Computed values

1. Ni2Sn5 (space group I4/m, No. 87): DFT-r2SCAN density 7.87 g/cm³, energy above competing phases 53 meV/atom, cohesive energy 3.72 eV/atom, states at Fermi level 0.41 per eV per atom
2. TiSn2 (space group Fddd, No. 70): DFT-r2SCAN net moment 0.00 μB per atom
3. CuMg4Zn12Be2AlTe20 (space group I-4, No. 82): DFT-r2SCAN energy of formation -0.62 eV per atom
4. Na2Ba3HgPo2Te2 (space group R-3m): r2SCAN+rVV10 volume 37.5 Å³ per atom